First-principles data

## interstitial hydrogen in amorphous indium tin zinc oxide (In:Sn:Zn = 4:1:1)
HISS results
remark: a learned potential made the glass; not checked against measurements; some of its traps are shallow in r2SCAN, and may ionise in a larger cell
σ[ε(+1/-1)] over samples, each charge at its lowest-energy site: 0.11 eV

## interstitial H in non-crystalline In-Si oxide of metal ratio In:Si = 14:1
HSE06 (relaxed in HSE06) results
remark: a learned potential made the glass; not checked against measurements; the RPA puts such levels lower in energy; some of its traps are shallow in r2SCAN, and may ionise in a larger cell
σ[ε(+1/-1)] over samples, each charge at its lowest-energy site: 0.14 eV

## interstitial hydrogen in amorphous indium aluminum zinc oxide (In:Al:Zn = 3:1:2)
HISS results
remark: a learned potential made the glass; not checked against measurements; some of its traps are shallow in r2SCAN, and may ionise in a larger cell
σ[ε(+1/-1)] over samples, each charge at its lowest-energy site: 0.10 eV